DFT results

1. 3C polytype of SiC (F-43m) with lead substituting for 3.12% of the carbon at a dopant density of 1.5×10²¹ cm⁻³, periodic array of neutral dopants, at the undoped r2SCAN lattice, no spin-orbit coupling: HSE06 on r2SCAN geometries (remark: not checked against measurements; the valence band edge is ill-defined) theoretical mean energy of the second-lowest Pb p level in the gap (above the valence band edge) 1.14 eV, theoretical bottom of the second-lowest Pb p level in the gap (above the valence band edge) 1.14 eV, theoretical top of the second-lowest Pb p level in the gap (above the valence band edge) 1.14 eV, filling of the second-lowest Pb p level in the gap 100 %, share on Pb of the second-lowest Pb p level in the gap 31 %